Zn₃CdMgSe₅ (Imm2, orthorhombic)
functional: DFT-PBEsol
electron effective mass m*: 0.10 m0

VGaC₂ (P6₃mc, hexagonal)
functional: DFT-PBEsol
electron effective mass m*: 0.64 m0

BaSrHf2O6 (Cmmm)
functional: DFT-PBE
electron effective mass m*: 0.48 m0

cadmium chloride (CdCl₂) (R3̄m, rhombohedral), sheet, 2 layers
functional: vdW-DF-cx
electron effective mass m*: 0.42 m0

Al₂GaInO₆ (Cm, monoclinic)
functional: revPBE
electron effective mass m*: 0.28 m0

Bi₄Se₃S₂Te (Cm, monoclinic)
functional: revTPSS
remark: doubtful: the gap is so narrow that the bands may be inverted
electron effective mass m*: 0.17 m0

YLaGa₂O₆ (R32, rhombohedral)
functional: DFT-r2SCAN
electron effective mass m*: 0.51 m0

ZrGeSi₄N₈ (Pm, monoclinic)
functional: GFN1-xTB (tight binding)
remark: doubtful
electron effective mass m*: 3.62 m0

Sb4S3Se3 (P2/m), sheet, 1 layer
functional: PBE+D3
electron effective mass m*: 0.15 m0

Al₂In₄ScYN₈ (Fmm2, orthorhombic)
functional: DFT-PBE
electron effective mass m*: 0.11 m0

GaAl₂In₃Cu₆O₁₂ (P3̄1m, trigonal)
functional: BLYP
electron effective mass m*: 0.45 m0

silicon disulfide (SiS₂) (P4₂/nmc, tetragonal), sheet, 4 layers
functional: rSCAN
electron effective mass m*: 0.28 m0

SnZr₂PbO₈ (Cmm2, orthorhombic)
functional: DFT-PBE
electron effective mass m*: 0.44 m0

hafnium tetrachloride (HfCl₄) (P2/c, monoclinic)
functional: PBE+D3(BJ)
electron effective mass m*: 2.63 m0

Ga₄In₂P₃As₃ (P1, triclinic)
functional: DFT-PBE
electron effective mass m*: 0.05 m0

Al₂ZnMgSc₂O₈ (Imm2, orthorhombic)
functional: DFT-PBEsol
electron effective mass m*: 0.40 m0